Simulation summary

When ordered Ta2Te2.5Se0.5 (space group #6) is calculated with DFT (PBEsol), the formation enthalpy is -0.39 eV atom⁻¹.

We ran HSE06 hybrid DFT on Bi substituting for Zr in Hf3Zr2CN4 (space group I4/mmm) (1 in 10) and found that its substitution energy E_sub is 7.74 eV.

When Rb6AsBi (space group P-6m2) is calculated with r2SCAN meta-GGA, the formation enthalpy is -0.43 eV atom⁻¹.

We ran WC on a neutral O vacancy (5-fold site) in Ca5Bi3O12 (space group #189) (40-atom cell, chemical potentials of the pure elements) (remark: doubtful: it includes the strain energy of another functional's geometry) and found that its ΔEf is 1.98 eV.

We ran HSE06 hybrid DFT on a neutral Sn-on-Te antisite (next to 2 Re and 1 Sn) in Re3SnS4Te4 (space group R3m) (24-atom cell, from the pure elements) (remark: doubtful: it includes the strain energy of another functional's geometry) and found that its ΔEf is 0.88 eV.

We ran DFT (PBEsol) on a substitutional N impurity at the O site in MgAc2NiO6 (space group #225) (site fraction 1/24) and found that its net spin magnetic moment per cell is 1 Bohr magnetons and its maximum local spin moment is 0.508 Bohr magnetons.

We ran HSE06 hybrid DFT on a substitutional Si impurity at the Fe site in R-phase BiFeO3 (site fraction 1/6) and found that its calculated occupied-unoccupied gap is 1.353 eV, its net spin magnetic moment per cell is 4 Bohr magnetons and its maximum local spin moment is 4.127 Bohr magnetons.

As measured, undoped InGaZnO4 (R-3m) has a band gap of 3.5 eV (single crystal). When a substitutional Mg impurity at the In site in InGaZnO4 (space group #63) (site fraction 1/4) is calculated with HSE06 hybrid DFT, the calculated largest eigenvalue gap in the neighborhood of the Fermi level is 2.189 eV, the calculated occupied-unoccupied gap is 0.000 eV and the maximum local spin moment is 0.289 Bohr magnetons.

When a (0001)-oriented surface of IrPd3As8 (space group #148) (3.5-Å-thick slab) is calculated with r2SCAN meta-GGA, the mean density of states in a window of roughly ±0.2 eV centred on EF is 0.411 states/eV per atom.

When a neutral Ti interstitial in ZnTiNb2O8 (space group P2) (24-atom cell) is calculated with WC (remark: doubtful: the moment doesn't fit the electron count, so bands are partly filled on this k-mesh), the net spin magnetic moment per cell is 1.879 Bohr magnetons and the maximum local spin moment is 0.602 Bohr magnetons.

When a substitutional Sn impurity at the Ga site in Ca2Cu3Ga2 (space group #12) (site fraction 1/8) is calculated with optB88-vdW, the mean density of states in a window of roughly ±0.4 eV centred on EF is 0.455 states/eV per atom.

We ran DFT-LDA on a neutral Cs vacancy (site 1 of 3) in Cs3KS2 (space group P-4m2) (24-atom cell, from the pure elements) (remark: doubtful: it includes the strain energy of another functional's geometry) and found that its ΔEf is 2.73 eV.

We ran r2SCAN meta-GGA on a (110)-oriented surface of SnTe2 (space group #205) (10.6-Å-thick slab) and found that its ionization energy is 4.29 eV.

We ran DFT (PBEsol) on a substitutional Al impurity at the Zn site in ordered Mg0.25Cd0.5Zn0.25Te (space group #6) (site fraction 1/4) and found that its a is 7.832 Å, its b is 4.533 Å, its c lattice constant is 7.829 Å, its mean distance between the dopant and its 4 nearest neighbours is 2.708 Å and its relative variation of the volume per atom is 1.308 %.

We ran DFT (PBEsol) on BaScCuTe3 (space group P21/m) and found that its bulk modulus B is 40 GPa.

We ran HSEsol on a (110)-oriented surface of Cu2CdSiS2Te2 (space group #42) (5.8-Å-thick slab) and found that its ionization energy is 6.35 eV.

When ScSeS (space group #12) is calculated with r2SCAN+SOC (remark: doubtful: it includes the strain energy of another functional's geometry), the formation enthalpy is -1.73 eV atom⁻¹.

We ran rev-vdW-DF2 on SeS7 (space group #1) and found that its electron effective mass is 0.67 m_0.

When Bi substituting for Sb (4-fold site) in Y2Ni4GeSb3 (space group P-4m2) (1 in 12) is calculated with r2SCAN meta-GGA, the mean density of states in a window of roughly ±0.4 eV centred on EF is 0.466 states/eV per atom.

When Sr4ZnCdGe4O2S12 (space group P-4) is calculated with SevenNet-0 (machine-learned potential), the V/N is 24.3 Å³ per atom.

We ran DFT-LDA on a substitutional Pb impurity at the In site in InFeB2O6 (space group #148) (site fraction 1/4) (remark: not the ground state; doubtful: the moment doesn't fit the electron count, so bands are partly filled on this k-mesh) and found that its net spin magnetic moment per cell is 16.29 Bohr magnetons and its maximum local spin moment is 3.877 Bohr magnetons.

We ran MACE-MPA-0 (machine-learned potential) on V2Mn3Al (space group #123) and found that its lowest Γ-point phonon frequency excluding acoustic modes (imaginary reported as negative) is 126.4 cm⁻¹.

We ran r2SCAN+D3(BJ)-ATM on Sb substituting for Pd in Rb2PdH4 (space group P42/mnm) (1 in 8) and found that its net spin magnetic moment per cell is 1 Bohr magnetons and its maximum local spin moment is 0.081 Bohr magnetons.

We ran r2SCAN+rVV10 on a substitutional Be impurity at the Mn site in MnCo2Ge (space group #225) (site fraction 1/8) and found that its mean density of states in a window of roughly ±0.4 eV centred on EF is 0.433 states/eV per atom, its spin polarization P close to the Fermi level is 36.43 %, its net spin magnetic moment per cell is 35.61 Bohr magnetons and its maximum local spin moment is 3.210 Bohr magnetons.

When CuIn2Sn2 (space group #15) is calculated with DFT (PBEsol) (remark: without LO-TO splitting), the ω_max(Γ) is 174 cm⁻¹.

When a neutral Se vacancy (next to 2 Be) in MgBeSe2 (space group #8) (periodic cell with 48 atoms) is calculated with r2SCANh, the calculated largest eigenvalue gap in the neighborhood of the Fermi level is 2.681 eV and the calculated occupied-unoccupied gap is 2.681 eV.

When a neutral Cl vacancy in AlCl3 (space group #148) (periodic cell with 32 atoms) is calculated with rVV10, the net spin magnetic moment per cell is 1 Bohr magnetons and the maximum local spin moment is 0.116 Bohr magnetons.

We ran r2SCAN+rVV10 on a (001)-oriented surface of NaCrF6 (space group #225) (4.1-Å-thick slab) and found that its ionization energy is 8.04 eV.

We ran r2SCAN+D3(BJ) on a substitutional Au impurity at the Pt site (site 3 of 3) in Pt3SnSeS7 (space group #8) (x_Au = 16.7%) and found that its a is 22.51 Å, its b is 3.616 Å, its c lattice constant is 6.204 Å, its mean distance between the dopant and its 6 nearest neighbours is 2.515 Å and its relative variation of the volume per atom is 0.782 %.

When a substitutional Sc impurity at the Nb site (site 2 of 2) in NbSe2 (space group #194) (site fraction 1/12) is calculated with r2SCAN+D3(BJ), the mean density of states in a window of roughly ±0.4 eV centred on EF is 0.570 states/eV per atom.

We ran DFT (PBEsol) on a (100)-oriented surface of TlHBr2 (space group #140) (3.7-Å-thick slab) and found that its electron affinity is 3.30 eV.

We ran r2SCAN meta-GGA on CaAl4 (space group Fmmm) and found that its mean density of states in a window of roughly ±0.4 eV centred on EF is 0.302 states/eV per atom.